Computed values

Calculations on an O atom (bonded to 2 Ga and 2 Zn; 3.54 Å from the defect) at interstitial H (charge +1; as a hydroxyl; nearest metals Zn at 2.3 Å, Ga at 2.5 Å, In at 2.6 Å, In at 3.4 Å and In at 3.4 Å) in amorphous In-Ga-Zn-O (In:Ga:Zn = 4:1:1) with LAK on r2SCAN geometries (remark: such values missed their lab check; a learned potential made the glass; includes a lasting rearrangement of the glass) yield a ¹⁷O quadrupole coupling constant (C_Q) of -3.63 MHz. With LAK on r2SCAN geometries, we obtain for an O atom (bonded to 4 In; 3.24 Å from the defect) at interstitial H (charge -1; as a hydroxyl; nearest metals In at 2.5 Å, In at 2.5 Å, In at 2.7 Å, Zn at 2.8 Å and In at 2.9 Å) in a-InZnO (In:Zn = 1:1) (remark: such values missed their lab check; a learned potential made the glass; it may ionize in a larger cell; metals trap two of the electrons, and in HSE06 such forms are almost never as stable as charge +1) a ¹⁷O quadrupole coupling constant (C_Q) of 2.49 MHz. Calculations on an O atom (bonded to 2 In, 1 Ga and 1 Zn; to 1 In, 1 Ga and 1 Zn without the defect; 3.04 Å from the defect) at an O vacancy with one H 3.6 Å away (charge -1; as H on metal; the missing O was bonded to 2 In and 1 Zn; the metals nearest to the vacant site are Zn at 1.4 Å, Ga at 1.5 Å, In at 2.4 Å, Zn at 2.9 Å and Zn at 3.5 Å) in amorphous InGaZnO4 cooled from the melt at 3 K/ps with r2SCAN meta-GGA (remark: such values missed their lab check; a learned potential made the glass; metals trap two of the electrons, and in HSE06 such forms are almost never as stable as charge +1; the sign means little, as η is near 1) yield a ¹⁷O quadrupole coupling constant (C_Q) of -3.38 MHz and an EFG tensor asymmetry of 0.91. Calculations on an O atom (bonded to 1 In, 2 Ga and 1 Zn at 1.84 to 2.45 Å) in amorphous In-Ga-Zn-O (In:Ga:Zn = 2:3:1) (melt-quench model no. 5, without defects) with LAK on r2SCAN geometries (remark: such values missed their lab check; a learned potential made the glass) yield a ¹⁷O quadrupole coupling constant (C_Q) of 2.76 MHz. Calculations on an O atom (bonded to 3 In; 2.11 Å from the defect) at interstitial H (charge -1; as a hydroxyl; nearest metals Zn at 2.4 Å, Zn at 2.7 Å, Zn at 2.7 Å, In at 2.8 Å and In at 2.9 Å) in a-InZnO (In:Zn = 2:1) with r2SCAN meta-GGA (remark: such values missed their lab check; a learned potential made the glass; it may ionize in a larger cell; metals trap two of the electrons, and in HSE06 such forms are almost never as stable as charge +1; includes a lasting rearrangement of the glass) yield a ¹⁷O quadrupole coupling constant (C_Q) of 4.75 MHz and an EFG tensor asymmetry of 0.47. Calculations on an O atom (bonded to 1 In, 1 Ga and 2 Zn; 3.76 Å from the defect) at interstitial H (charge +1; as a hydroxyl; nearest metals In at 2.5 Å, In at 2.6 Å, Ga at 2.6 Å, Zn at 2.7 Å and In at 2.7 Å) in amorphous In-Ga-Zn-O (In:Ga:Zn = 2:1:3) with r2SCAN meta-GGA (remark: such values missed their lab check; a learned potential made the glass) yield a ¹⁷O quadrupole coupling constant (C_Q) of -2.18 MHz and an EFG tensor asymmetry of 0.64. With r2SCAN meta-GGA, we obtain for an O atom (bonded to 3 In; 3.94 Å from the defect) at interstitial H (charge +1; as a hydroxyl; nearest metals Zn at 2.5 Å, In at 2.7 Å, Zn at 2.7 Å, In at 2.8 Å and In at 3.5 Å) in amorphous In-Ga-Zn-O (In:Ga:Zn = 2:1:2) (remark: such values missed their lab check; a learned potential made the glass; includes a lasting rearrangement of the glass; the sign means little, as η is near 1) a ¹⁷O quadrupole coupling constant (C_Q) of -2.85 MHz and an EFG tensor asymmetry of 0.90. With LAK on r2SCAN geometries, we obtain for an O atom (bonded to 3 Ga at 1.84 to 1.93 Å) in a-InGaO (In:Ga = 1:2) (melt-quench model no. 7, without defects) (remark: such values missed their lab check; a learned potential made the glass) a ¹⁷O quadrupole coupling constant (C_Q) of 6.29 MHz. Calculations on an O atom (bonded to 1 In and 2 Ga; 3.18 Å from the defect) at an O vacancy holding one H (charge +1; as H on metal; the missing O was bonded to 1 In and 2 Ga; nearest metals Ga at 1.9 Å, Ga at 2.2 Å, In at 2.8 Å, In at 3.4 Å and In at 3.5 Å) in amorphous In-Ga-Zn-O (In:Ga:Zn = 3:1:1) with HSE06 on r2SCAN geometries (remark: such values missed their lab check; a learned potential made the glass) yield a ¹⁷O quadrupole coupling constant (C_Q) of 5.87 MHz. Calculations on an O atom (bonded to 4 In; 3.17 Å from the defect) at interstitial H (charge -1; as a hydroxyl; nearest metals In at 2.5 Å, In at 2.6 Å, In at 2.6 Å, Ga at 2.7 Å and Zn at 3.0 Å) in amorphous In-Ga-Zn-O (In:Ga:Zn = 5:1:3) with LAK on r2SCAN geometries (remark: such values missed their lab check; a learned potential made the glass; it may ionize in a larger cell; metals trap two of the electrons, and in HSE06 such forms are almost never as stable as charge +1) yield a ¹⁷O quadrupole coupling constant (C_Q) of -2.76 MHz. With LAK on r2SCAN geometries, we obtain for an O atom (bonded to 2 In and 2 Ga; 3.31 Å from the defect) at interstitial H (charge -1; as a hydroxyl; nearest metals In at 2.4 Å, Ga at 2.4 Å, Ga at 2.5 Å, Ga at 2.8 Å and Ga at 3.1 Å) in a-InGaO (In:Ga = 1:1) (remark: such values missed their lab check; a learned potential made the glass; it may ionize in a larger cell; metals trap two of the electrons, and in HSE06 such forms are almost never as stable as charge +1) a ¹⁷O quadrupole coupling constant (C_Q) of -2.23 MHz. With r2SCAN meta-GGA, we obtain for an O atom (bonded to 2 In and 1 Ga; 3.41 Å from the defect) at an O vacancy holding two H (charge +2; as one H on metal and a hydroxyl; the missing O was bonded to 2 In, 1 Ga and 1 Zn; nearest metals Zn at 2.0 Å, In at 2.2 Å, In at 2.3 Å, Ga at 2.5 Å and In at 3.4 Å) in amorphous In-Ga-Zn oxide (In:Ga:Zn = 1:2:1) (remark: such values missed their lab check; a learned potential made the glass) a ¹⁷O quadrupole coupling constant (C_Q) of 4.81 MHz and an EFG tensor asymmetry of 0.65. Calculations on an O atom (neighbours Zn at 1.97 Å (which has 4 O), In at 2.07 Å (5 O), Zn at 2.10 Å (5 O), Zn at 2.41 Å (4 O); 2.37 Å from the defect) at an O vacancy (charge +2; the missing O was bonded to 2 In and 2 Zn; nearest metals Zn at 2.3 Å, Zn at 2.3 Å, In at 2.7 Å, In at 3.0 Å and Zn at 3.0 Å) in a-InZnO (In:Zn = 1:2) with r2SCAN meta-GGA (remark: such values missed their lab check; a learned potential made the glass) yield a ¹⁷O quadrupole coupling constant (C_Q) of 3.24 MHz and an EFG tensor asymmetry of 0.02. With LAK on r2SCAN geometries, we obtain for an O atom (bonded to 2 In and 1 Ga; 2.77 Å from the defect) at an O vacancy holding two H (charge 0; as two H on metals; the missing O was bonded to 3 Ga; nearest metals Ga at 2.0 Å, Ga at 2.1 Å, Ga at 2.5 Å, Ga at 3.4 Å and In at 3.5 Å) in a-InGaO (In:Ga = 1:5) (remark: such values missed their lab check; a learned potential made the glass; the sign means little, as η is near 1) a ¹⁷O quadrupole coupling constant (C_Q) of 4.66 MHz. With HSE06 on r2SCAN geometries, we obtain for an O atom (of a hydroxyl; neighbours In at 2.30 Å (which has 6 O), In at 2.31 Å (6 O); H at 0.975 Å; 0.98 Å from the defect) at interstitial H (charge -1; as a hydroxyl; nearest metals In at 2.7 Å, In at 2.8 Å, Zn at 2.9 Å, In at 3.2 Å and In at 3.3 Å) in amorphous In-Ga-Zn oxide (In:Ga:Zn = 10:1:1) (remark: such values missed their lab check; a learned potential made the glass; it may ionize in a larger cell; metals trap two of the electrons, and in HSE06 such forms are almost never as stable as charge +1; the sign means little, as η is near 1) a ¹⁷O quadrupole coupling constant (C_Q) of -6.37 MHz and an EFG tensor asymmetry of 0.99. With r2SCAN meta-GGA, we obtain for an O atom (bonded to 2 Ga and 1 Zn; 1.98 Å from the defect) at an O vacancy holding two H (charge +2; as one H on metal and a hydroxyl; the missing O was bonded to 1 Ga and 2 Zn; nearest metals Ga at 1.7 Å, Zn at 2.1 Å, Zn at 2.1 Å, Zn at 2.9 Å and Zn at 3.8 Å) in a-GaZnO (Ga:Zn = 1:1) (remark: such values missed their lab check; a learned potential made the glass) a ¹⁷O quadrupole coupling constant (C_Q) of -3.53 MHz and an EFG tensor asymmetry of 0.29. With LAK on r2SCAN geometries, we obtain for an O atom (bonded to 3 Ga; 1.81 Å from the defect) at an O vacancy (charge 0; the missing O was bonded to 3 Ga; nearest metals Ga at 1.5 Å, Ga at 1.5 Å, Ga at 2.0 Å, Ga at 3.2 Å and Zn at 3.3 Å) in a-GaZnO (Ga:Zn = 5:1) (remark: such values missed their lab check; a learned potential made the glass) a ¹⁷O quadrupole coupling constant (C_Q) of -5.17 MHz. Calculations on an O atom (bonded to 3 In and 1 Zn; 2.83 Å from the defect) at interstitial H (charge -1; as H on metal; nearest metals Zn at 1.8 Å, In at 2.0 Å, In at 3.3 Å, In at 3.3 Å and In at 3.4 Å) in amorphous In-Zn oxide (In:Zn = 5:1) with r2SCAN meta-GGA (remark: such values missed their lab check; a learned potential made the glass; usually not the lowest form at this charge) yield a ¹⁷O quadrupole coupling constant (C_Q) of 3.61 MHz and an EFG tensor asymmetry of 0.61. Calculations on an O atom (bonded to 1 In and 3 Zn; 2.62 Å from the defect) at an O vacancy (charge 0; the missing O was bonded to 1 In and 3 Zn; nearest metals Zn at 1.8 Å, Zn at 1.9 Å, In at 2.2 Å, Zn at 2.8 Å and Zn at 3.4 Å) in a-InZnO (In:Zn = 1:3) with HSE06 on r2SCAN geometries (remark: such values missed their lab check; a learned potential made the glass) yield a ¹⁷O quadrupole coupling constant (C_Q) of -1.68 MHz. With HSE06 on r2SCAN geometries, we obtain for an O atom (bonded to 3 In and 1 Ga; 3.67 Å from the defect) at an O vacancy (charge 0; the missing O was bonded to 1 In and 2 Ga; nearest metals In at 1.8 Å, Ga at 1.8 Å, Ga at 2.7 Å, Ga at 3.0 Å and In at 3.6 Å) in a-InGaO (In:Ga = 2:1) (remark: such values missed their lab check; a learned potential made the glass; the structure isn't a minimum in HSE06; it may ionize in a larger cell) a ¹⁷O quadrupole coupling constant (C_Q) of -2.62 MHz. Calculations on an O atom (bonded to 4 Zn; 2.59 Å from the defect) at an O vacancy holding two H (charge 0; as two H on metals; the missing O was bonded to 2 In and 2 Zn; nearest metals Zn at 2.1 Å, Zn at 2.1 Å, In at 2.2 Å, In at 2.8 Å and Zn at 3.2 Å) in amorphous In-Zn oxide (In:Zn = 1:5) with LAK on r2SCAN geometries (remark: such values missed their lab check; a learned potential made the glass) yield a ¹⁷O quadrupole coupling constant (C_Q) of -1.89 MHz. With r2SCAN with semicore states, we obtain for an O atom (bonded to 2 In and 1 Ga at 1.86 to 2.23 Å) in amorphous In-Ga-Zn-O (In:Ga:Zn = 1:4:1) (melt-quench model no. 4, without defects) (remark: such values missed their lab check; a learned potential made the glass) a ¹⁷O quadrupole coupling constant (C_Q) of 4.80 MHz. With LAK on r2SCAN geometries, we obtain for an O atom (neighbours Zn at 1.95 Å (which has 4 O), Zn at 2.00 Å (4 O), Ga at 2.04 Å (4 O), Zn at 2.05 Å (4 O); 2.57 Å from the defect) at interstitial H (charge -1; as H on metal; nearest metals Ga at 1.7 Å, Zn at 1.7 Å, Ga at 2.6 Å, Zn at 2.9 Å and Zn at 3.3 Å) in a-GaZnO (Ga:Zn = 1:2) (remark: such values missed their lab check; a learned potential made the glass; usually not the lowest form at this charge) a ¹⁷O quadrupole coupling constant (C_Q) of 2.81 MHz and an EFG tensor asymmetry of 0.35. With r2SCAN meta-GGA, we obtain for an O atom (bonded to 3 In and 1 Zn; 3.15 Å from the defect) at an O vacancy (charge +2; the missing O was bonded to 2 In, 1 Ga and 1 Zn; nearest metals In at 2.3 Å, In at 2.3 Å, Ga at 2.3 Å, Zn at 2.4 Å and Ga at 3.6 Å) in amorphous In-Ga-Zn oxide (In:Ga:Zn = 3:2:1) (remark: such values missed their lab check; a learned potential made the glass; includes a lasting rearrangement of the glass) a ¹⁷O quadrupole coupling constant (C_Q) of -4.37 MHz and an EFG tensor asymmetry of 0.42. Calculations on an O atom (bonded to 1 Ga and 2 Zn; 2.99 Å from the defect) at an O vacancy holding one H (charge +1; as H on metal; the missing O was bonded to 2 Ga and 1 Zn; nearest metals Ga at 1.7 Å, Zn at 1.8 Å, Ga at 3.0 Å, Zn at 3.3 Å and Ga at 3.5 Å) in a-GaZnO (Ga:Zn = 2:1) with r2SCAN meta-GGA (remark: such values missed their lab check; a learned potential made the glass) yield a ¹⁷O quadrupole coupling constant (C_Q) of 5.25 MHz and an EFG tensor asymmetry of 0.36. With LAK on r2SCAN geometries, we obtain for an O atom (bonded to 2 Ga and 2 Zn; 2.64 Å from the defect) at interstitial H (charge -1; as H on metal; nearest metals Zn at 1.6 Å, Ga at 1.9 Å, Ga at 2.7 Å, Zn at 2.7 Å and Zn at 3.6 Å) in amorphous In-Ga-Zn oxide (In:Ga:Zn = 1:3:2) (remark: such values missed their lab check; a learned potential made the glass; usually not the lowest form at this charge) a ¹⁷O quadrupole coupling constant (C_Q) of 2.78 MHz. With HSE06 on r2SCAN geometries, we obtain for an O atom (bonded to 4 In; 2.96 Å from the defect) at an O vacancy (charge +2; the missing O was bonded to 3 In; nearest metals In at 2.0 Å, In at 2.1 Å, In at 2.2 Å, In at 3.4 Å and In at 3.6 Å) in amorphous form of In2O3 (remark: such values missed their lab check; a learned potential made the glass) a ¹⁷O quadrupole coupling constant (C_Q) of -4.05 MHz. Calculations on an O atom (bonded to 2 In and 1 Ga; 3.23 Å from the defect) at an O vacancy holding one H (charge -1; as H on metal; the missing O was bonded to 3 In and 1 Zn; nearest metals In at 2.0 Å, In at 2.0 Å, Zn at 2.3 Å, In at 2.7 Å and Zn at 3.2 Å) in amorphous In-Ga-Zn-O (In:Ga:Zn = 4:2:3) with LAK on r2SCAN geometries (remark: such values missed their lab check; a learned potential made the glass; it may ionize in a larger cell; metals trap two of the electrons, and in HSE06 such forms are almost never as stable as charge +1) yield a ¹⁷O quadrupole coupling constant (C_Q) of 3.96 MHz. Calculations on an O atom (neighbours Ga at 1.81 Å (which has 4 O), Ga at 1.82 Å (4 O), Ga at 1.92 Å (3 O); 3.01 Å from the defect) at an O vacancy (charge 0; the missing O was bonded to 3 Ga; nearest metals Ga at 1.6 Å, Ga at 1.6 Å, Ga at 2.7 Å, Ga at 3.1 Å and Ga at 3.6 Å) in amorphous form of Ga2O3 with HSE06 on r2SCAN geometries (remark: such values missed their lab check; a learned potential made the glass) yield a ¹⁷O quadrupole coupling constant (C_Q) of 5.64 MHz and an EFG tensor asymmetry of 0.13.